crystal  case  theory  remark  result
β-Si3N4(0001) surface with 6.0 NH2 and 6.0 NH groups per nm²  Hf atom (bonded to 4 O, and to N of the surface) of intact adsorbed Hf(OiPr)4, adsorption density 0.67 nm⁻²  PBEsol ΔSCF on r2SCAN+rVV10 geometries  its lab check passed, but had no case like this; its calibration, in a metal, may not carry over; less sure for a transition metal in a compound  core-level Hf 4f7/2 binding energy (from the vacuum level of the adsorbate-free surface, calibrated to one measured line) 19.73 eV
non-crystalline HfO2 carrying 6.7 fluorine atoms per nm² of surface  surface Hf atom (bonded to 6 O, and to O of the adsorbate; 3.8 Å below the adsorbate-free surface's top heavy atom) beside reacted MoO2Cl2 (split into ClMoO2 (on Hf and O) and Cl (on Hf)), adsorption density 0.84 nm⁻²  PBEsol ΔSCF on r2SCAN+rVV10 geometries  its lab check passed, but had no case like this; one small patch, and a learned potential made the glass; the surface is metastable, as it has a lower form; its calibration, in a metal, may not carry over; other products may be lower; less sure for a transition metal in a compound  core-level Hf 4f7/2 binding energy (from the vacuum level of the adsorbate-free surface, calibrated to one measured line) 21.76 eV
amorphous SiO2 surface with OH at an areal density of 4.1 nm⁻²  Hf atom (in Br2Hf; bonded to 2 Br, and to 2 O of the surface) of the adsorbed product of the step O-H* + O-HfBr3* → (O)2HfBr2* + HBr (earlier: HfBr4 binds at O-H and loses Br as HBr), adsorption density 0.69 nm⁻²  HSE06 ΔSCF on r2SCAN+rVV10 geometries  its lab check passed, but had no case like this; one small patch, and a learned potential made the glass; the surface is metastable, as it has a lower form; its calibration, in a metal, may not carry over; the product may have lower forms; less sure for a transition metal in a compound  core-level Hf 4f7/2 binding energy (from the vacuum level of the adsorbate-free surface, calibrated to one measured line) 23.19 eV
hydroxylated alpha-phase Al2O3 (0001) with 15.3 × 10¹⁴ bridging OH groups per cm²  Hf atom (in C9H24HfN3; bonded to 3 N, and to 3 O of the surface) of the adsorbed product of the step O-H* + Hf(NEtMe)4 → O-Hf(NEtMe)3* + HNEtMe, adsorption density 0.73 nm⁻²  PBEsol ΔSCF on r2SCAN+rVV10 geometries  its lab check passed, but had no case like this; its calibration, in a metal, may not carry over; the product may have lower forms; less sure for a transition metal in a compound  core-level Hf 4f7/2 binding energy (from the vacuum level of the adsorbate-free surface, calibrated to one measured line) 18.83 eV
Ge(100)-p(2×2) (clean, buckled dimers)  Hf atom (in C9H24HfN3; bonded to 3 N, and to 2 Ge of the surface) of the adsorbed product of the step Hf(NEtMe)4 → Hf(NEtMe)3* + NEtMe*, adsorption density 0.78 nm⁻²  r2SCAN ΔSCF on r2SCAN+rVV10 geometries  its lab check passed, but had no case like this; its calibration, in a metal, may not carry over; the product may have lower forms; less sure, as electrons probably drifted into a level that the hole pulls down; less sure for a transition metal in a compound  core-level Hf 4f7/2 binding energy (from the vacuum level of the adsorbate-free surface, calibrated to one measured line) 20.73 eV
p(2×1)-O/Mo(110) (0.5 ML, threefold hollow)  Hf atom (in C9H17HfN2; bonded to 2 N and 5 C, and to 2 O of the surface) of reacted HfCp(NMe2)3 (split into C9H17HfN2 (on Mo and O) and C2H6N (on Mo)), adsorption density 0.89 nm⁻²  r2SCAN ΔSCF on r2SCAN+rVV10 geometries  its lab check passed, but had no case like this; its calibration, in a metal, may not carry over; other products may be lower; less sure for a transition metal in a compound  core-level Hf 4f7/2 binding energy (from the Fermi level, calibrated to one measured line) 16.01 eV
hydrogen-passivated Si(100)-2×1 surface with a single H on every dimer atom  Hf atom (in HfI3; bonded to 3 I, and to Si of the surface) of the adsorbed product of the step Si-H* + HfI4 → Si-HfI3* + HI, adsorption density 0.85 nm⁻²  r2SCAN ΔSCF on r2SCAN+rVV10 geometries  its lab check passed, but had no case like this; its calibration, in a metal, may not carry over; the product may have lower forms; less sure, as electrons probably drifted into a level that the hole pulls down; less sure for a transition metal in a compound  core-level Hf 4f7/2 binding energy (from the vacuum level of the adsorbate-free surface, calibrated to one measured line) 21.36 eV
Ir(111), with a quarter layer of O in fcc hollows (2×2)  Hf atom (bonded to 4 Cl, and to O of the surface) of intact adsorbed HfCl4, coverage 0.98 per nm²  RPBE ΔSCF on r2SCAN+rVV10 geometries  its lab check passed, but had no case like this; its calibration, in a metal, may not carry over; less sure for a transition metal in a compound  core-level Hf 4f7/2 binding energy (from the Fermi level, calibrated to one measured line) 16.01 eV
bare wurtzite ZnO(10-10) surface  Hf atom (in C6H18HfN3; bonded to 3 N, and to 2 O of the surface) of the adsorbed product of the step Hf(NMe2)4 → Hf(NMe2)3* + NMe2*, adsorption density 0.75 nm⁻²  HSE06 ΔSCF on r2SCAN+rVV10 geometries  its lab check passed, but had no case like this; its calibration, in a metal, may not carry over; the product may have lower forms; less sure for a transition metal in a compound  core-level Hf 4f7/2 binding energy (from the vacuum level of the adsorbate-free surface, calibrated to one measured line) 21.22 eV
clean AlN(10-10) slab  Hf atom (in C6H18HfN3; bonded to 3 N, and to 2 N of the surface) of the adsorbed product of the step Hf(NMe2)4 → Hf(NMe2)3* + NMe2*, adsorption density 1.08 nm⁻²  r2SCAN ΔSCF on r2SCAN+rVV10 geometries  its lab check passed, but had no case like this; its calibration, in a metal, may not carry over; the product may have lower forms; less sure for a transition metal in a compound  core-level Hf 4f7/2 binding energy (from the vacuum level of the adsorbate-free surface, calibrated to one measured line) 21.12 eV
bare Cu(111) surface  Hf atom (bonded to 2 Cl and 10 C) of intact adsorbed HfCp2Cl2, adsorption density 1.14 nm⁻²  RPBE ΔSCF on r2SCAN+rVV10 geometries  its lab check passed, but had no case like this; its calibration, in a metal, may not carry over; a charge-transfer final state, so the main line may lie higher; less sure for a transition metal in a compound  core-level Hf 4f7/2 binding energy (from the Fermi level, calibrated to one measured line) 16.17 eV
hydroxylated (001) surface of monoclinic ZrO2 with 7.5 bridging OH groups per nm²  Hf atom (in Cl3Hf; bonded to 3 Cl, and to 3 O of the surface) of the adsorbed product of the step O-H* + HfCl4 → O-HfCl3* + HCl, adsorption density 0.93 nm⁻²  r2SCAN ΔSCF on r2SCAN+rVV10 geometries  its lab check passed, but had no case like this; its calibration, in a metal, may not carry over; the product may have lower forms; less sure for a transition metal in a compound  core-level Hf 4f7/2 binding energy (from the vacuum level of the adsorbate-free surface, calibrated to one measured line) 21.80 eV